DFT results

According to PBEsol, tetragonal LaSc2S4Br in #123 has a c33 of 74.99 GPa, a c44 of 6.70 GPa, a Poisson's ratio (Voigt–Reuss–Hill average) of 0.377, a vL (polycrystal) of 4.946 km/s, an aggregate shear-wave velocity VS of 2.199 km/s and an elastic Debye temperature θD of 241.6 K.

According to PBE, Pb2ZrTiO6 in Pmm2 has a V/N of 14 Å^3/atom.

According to PBE, InAu7O4 in C2/m (+1% biaxial strain in the (100) plane) (remark: doubtful) has a hole eff. mass (directional harmonic avg.) of 1.150 m_0.

According to MACE-MPA-0 (machine-learned potential), cubic MnCoPb in #216 has a softest optical mode frequency at q = 0 (negative if unstable) of 112.1 cm-1.

According to PBEsol, cubic Na3AsSe3 in #198 (+2.4% (001) biaxial strain, out-of-plane dimension fixed) (remark: doubtful: the k-points may have missed a band edge, or a crossing of bands) has a calculated minimum direct energy gap of 2.068 eV.

According to PBE, orthorhombic Ba3Ti2ZrO9 in #65 ((001) in-plane biaxial strain of -0.8%) has a calculated minimum direct energy gap of 2.164 eV.

At the r2SCAN level, orthorhombic ZrTi2N3 in #71 ((001) in-plane biaxial strain of -0.5%) shows a V/N of 10 Å^3/atom.

According to PBEsol, monoclinic Pt2NiPdGe2Si2 in #6 (shear strain of +6.75% between the [100] and [001] directions) has a calculated bandgap of 0.0 eV.